## Ga$_3$As$_2$Sb (space group I$\bar{4}$m2)
PBE results
unit-cell edge length a: 4.182 Å
c: 17.67 Å
density: 5.166 g/cm^3
mean nearest-neighbour distance: 2.538 Å

## SnSiC$_2$ (space group P3m1)
WC results
calculated smallest direct gap: 1.946 eV

## MoTaSeTe$_3$, two-dimensional crystal
PBE results
calculated energy gap: 0.00 eV

## zirconium(IV) sulfide (space group P2$_1$/c)
r²SCAN results
enthalpy of formation: -1.76 eV per atom
expt.: ZrS2 (hexagonal, P-3m1): formation enthalpy = -577.4 kJ/mol, or -1.995 eV/atom (298 K)

## GeSi$_2$O$_6$ (space group C222), -1.5% uniaxial strain along [001]
LDA results
ΔE vs. the undeformed cell: 0.802 meV per atom
uniaxial normal stress (compression negative): -1.112 GPa

## Sn$_2$MnMgBa (space group P4/nmm)
PBE results
mean atomic volume: 27.9 Å^3/atom

## Fe$_2$CO (space group R$\bar{3}$m)
AM05 results
density of states within about 0.2 eV of the Fermi energy: 0.870 states/eV per atom
Fermi velocity averaged over the Fermi surface: 1.978 10⁵ m/s
spin polarization near E$_F$: -77.36 %
highest spin magnetic moment among all atomic sites: 1.748 μ_B

## MoWTe$_4$ (space group P$\bar{6}$m2), at 1 GPa
rev-vdW-DF2 results
mean atomic volume: 25.0 Å^3/atom